Calculated properties

When NbNaTe2 in No. 194 is calculated with r2SCAN+rVV10, the magnetic moment per atom is 0.00 μB/atom.
When K2Se3 (potassium triselenide) in No. 36 is calculated with DFT-PBE, the magnetic moment per atom is 0.00 μB/atom.
We ran DFT-r2SCAN on MnRhPd in P4/nmm and found that its magnetic moment per atom is 0.00 μB/atom.
When NaMnO2 in Cmcm is calculated with r2SCAN+U+rVV10, the magnetic moment per atom is 0.00 μB/atom.
We ran DFT-r2SCAN on Fe4Ag2Se2S5 in No. 5 and found that its magnetic moment per atom is 0.00 μB/atom.
We ran DFT-r2SCAN on SnCoCuS4 in No. 74 and found that its magnetic moment per atom is 0.00 μB/atom.
When TiNaSi2O6 in No. 15 is calculated with DFT-r2SCAN (remark: the magnetic order is undecided), the magnetic moment per atom is 0.10 μB/atom.
We ran DFT-r2SCAN on CsLiS in P213 and found that its magnetic moment per atom is 0.00 μB/atom.
We ran DFT-r2SCAN on Be2Os3Ta3Si in No. 189 and found that its magnetic moment per atom is 0.00 μB/atom.
When ordered KMoBr2.5Cl1.5 in No. 5 is calculated with DFT-r2SCAN, the magnetic moment per atom is 0.00 μB/atom.
When BaMnGa in P4/nmm is calculated with DFT-r2SCAN (remark: the magnetic order is undecided), the magnetic moment per atom is 0.00 μB/atom.
When B20 RhGe in P213 is calculated with DFT-PBE, the magnetic moment per atom is 0.00 μB/atom.
We ran r2SCAN+U on NiCrO2 in R-3m and found that its magnetic moment per atom is 0.50 μB/atom.
When NiLaSi in No. 109 is calculated with DFT-PBE, the magnetic moment per atom is 0.00 μB/atom.
We ran DFT-HSE06 on VFeRb2O5 in No. 4 and found that its magnetic moment per atom is 0.00 μB/atom.
We ran DFT-r2SCAN on FeMg2GeO6 in No. 9 and found that its magnetic moment per atom is 0.00 μB/atom.